DFT results

According to DFT (r2SCAN), vacancy-mediated migration of Pd in tetragonal WSi2 (No. 139) (substitutional on the W site, paired with V_W) has a Q_Bader(Pd), lowest-energy state of -0.63 e, a local magnetic moment on Pd in the most stable configuration of 0 Bohr magnetons, a relaxation volume in the lowest-energy state of -0.5 Å^3, a nearest palladium-silicon separation in the lowest-energy state of 2.54 Å and a nearest palladium-tungsten separation in the lowest-energy state of 3.13 Å.